First-principles data

Q: What does HSE06 give for a Ti substitutional on Nb in hexagonal ZrNbRuC (zirconium niobium ruthenium carbide) (space group P-6m2) (substituted fraction x = 1/8)?
A: The substitution energy E_sub is -0.46 eV.

Q: What does PET-OMat-S (machine-learned potential) give for P substituting for Se (site 1 of 5) in Pt4SSe5Te2 (space group P3m1) (1 in 15) (remark: doubtful: it includes the strain energy of another functional's geometry)?
A: The substitution energy E_sub is 0.41 eV.

Task: estimate the BEEF-vdW result for a Pt substitutional on Ni (11-fold site) in tetragonal MnNi5P (manganese nickel phosphide) (space group P4/mmm) (substituted fraction x = 1/20) (remark: doubtful: it includes the strain energy of another functional's geometry).
Answer: substitution energy E_sub -0.05 eV

Q: What does r²SCAN+rVV10 give for a Cl substitutional on O (site 1 of 3) in orthorhombic trivanadium heptoxide (V3O7) (space group Pmmn) (substituted fraction x = 1/28)?
A: The substitution energy E_sub is 1.31 eV.

Q: What does HSE06 give for a Ru substitutional on Fe in tetragonal Zr2FePtSb2 (zirconium iron platinum antimonide) (space group I-42d) (substituted fraction x = 1/4)?
A: The substitution energy E_sub is -2.21 eV.

Q: What does PBEsol give for a Co substitutional on Nb in delta′-niobium mononitride (space group P63/mmc) (substituted fraction x = 1/24)?
A: The substitution energy E_sub is 3.50 eV.

Task: estimate the HSE06 result for a Hg substitutional on Zn (site 1 of 2) in triclinic InZnBr3 (indium zinc bromide) (space group P1) (substituted fraction x = 1/6) (remark: doubtful: it includes the strain energy of another functional's geometry).
Answer: substitution energy E_sub 1.49 eV

Task: estimate the HSE06 result for Ga substituting for B in BaIr2BP (space group I4mm) (1 in 5).
Answer: substitution energy E_sub -0.29 eV

Task: estimate the PET-OMat-S (machine-learned potential) result for a N substitutional on Se in 1T-vanadium diselenide (space group P-3m1) (substituted fraction x = 1/18) (remark: doubtful: it includes the strain energy of another functional's geometry).
Answer: substitution energy E_sub 0.42 eV

Task: estimate the LDA result for a P substitutional on N in cubic Ti3Ga2N (titanium gallium nitride) (space group P4132) (substituted fraction x = 1/4) (remark: doubtful: it includes the strain energy of another functional's geometry).
Answer: substitution energy E_sub 2.49 eV

Task: estimate the r²SCAN result for Al substituting for Si in TiSiO4 (space group F-43m) (1 in 4).
Answer: substitution energy E_sub 2.60 eV

Task: estimate the PBEsol result for a Se substitutional on Sb (6-fold site) in super-Cmcm indium(III) antimonide (substituted fraction x = 1/12).
Answer: substitution energy E_sub -0.77 eV

Task: estimate the vdW-DF-cx result for a Pt substitutional on Ag in monoclinic AgP3O8 (space group C2/m) (substituted fraction x = 1/4) (remark: doubtful: it includes the strain energy of another functional's geometry).
Answer: substitution energy E_sub 3.13 eV

Q: What does MS-PBEl give for As substituting for S (site 7 of 7) in MgZn6S7 (space group R3m) (1 in 21) (remark: doubtful: it includes the strain energy of another functional's geometry)?
A: The substitution energy E_sub is 3.41 eV.

Task: estimate the PET-OMAD-S (machine-learned potential) result for a Sn substitutional on As in monoclinic In5N2PAs2 (space group Cm) (substituted fraction x = 1/6).
Answer: substitution energy E_sub 1.28 eV

Task: estimate the PBEsol result for a Hf substitutional on Zr in rhombohedral ScZrP2 (scandium zirconium phosphide) (space group R-3m) (substituted fraction x = 1/7).
Answer: substitution energy E_sub 0.20 eV

Task: estimate the LDA result for B substituting for Si in Cu2ZnSiSe4 (space group Pmn21) (1 in 4) (remark: doubtful: it includes the strain energy of another functional's geometry).
Answer: substitution energy E_sub 0.98 eV

Q: What does rVV10 give for Ga substituting for B in AlB3N4 (space group P-43m) (1 in 12) (remark: doubtful: it includes the strain energy of another functional's geometry)?
A: The substitution energy E_sub is 1.80 eV.

Q: What does MS0 give for a Sn substitutional on Sb (site 4 of 6) in orthorhombic ordered In0.625Al0.375Sb (space group Amm2) (substituted fraction x = 1/16)?
A: The substitution energy E_sub is 0.85 eV.

Q: What does PBEsol give for a S substitutional on Te in trigonal Cd2HgSe2Te (space group P3m1) (substituted fraction x = 1/4)?
A: The substitution energy E_sub is -0.29 eV.

Q: What does HSE06 give for a Te substitutional on Sb (site 3 of 4) in orthorhombic ordered GaAs0.375Sb0.625 (space group Amm2) (substituted fraction x = 1/10) (remark: doubtful)?
A: The substitution energy E_sub is 0.46 eV.

Q: What does HSE06 give for a C substitutional on P in orthorhombic ZnSnPSb (space group I212121) (substituted fraction x = 1/8) (remark: doubtful: it includes the strain energy of another functional's geometry)?
A: The substitution energy E_sub is 3.39 eV.

Q: What does BEEF-vdW give for a N substitutional on C (site 5 of 6) in trigonal HfTa2Nb3C6 (hafnium tantalum niobium carbide) (space group P3m1) (substituted fraction x = 1/24) (remark: doubtful: it includes the strain energy of another functional's geometry)?
A: The substitution energy E_sub is -0.80 eV.

Task: estimate the LDA result for an Ag substitutional on Cu (site 1 of 4) in monoclinic Mg3YCu8 intermetallic (space group Cm) (substituted fraction x = 1/24) (remark: doubtful: it includes the strain energy of another functional's geometry).
Answer: substitution energy E_sub 0.23 eV